(100) Si3GeSn2 surface (I-4m2), 8.3-Å-thick slab passivated with hydrogen by DFT-PBEsol -> ionization energy 4.47 eV
orthorhombic tridymite (SiO2) (C2221), (110) surface, 8.8 Å film by HSE06@PBE -> ionization energy 8.47 eV; vs observed: SiO2 (amorphous): ionisation energy = 9.4 eV
Sn2SSe (P21/m), two-dimensional crystal, thickness of 2 layers by DFT (LDA) -> ionization energy 4.57 eV
GeBi2Te4 (R3m), two-dimensional crystal, 1L by DFT (LDA) (remark: doubtful) -> ionization energy 4.81 eV